Calculated properties

tetragonal CuHg2AlS4 in I-4, #82; r²SCAN+rVV10; density: 5.98 g/cm^3; E_hull (compound itself excluded from the hull): 18 meV atom⁻¹; cohesive energy per atom: 3.30 eV/atom